PBEsol gives Ca1 O6 Se1 Zr1 [P312, trigonal] a lowest ω_opt(Γ) (< 0 if imaginary) of 52.18 cm⁻¹, an average electronic part of the relative permittivity of 4.084, a mean long-wavelength refractive index of 2.021 and a Δn (n_e − n_o) of -0.329. PET-OMAD-S (machine-learned potential) predicts that Ga1 Hf4 N2 Zn1 [P-6m2, hexagonal] has a lowest ω_opt(Γ) (< 0 if imaginary) of 49.50 cm⁻¹.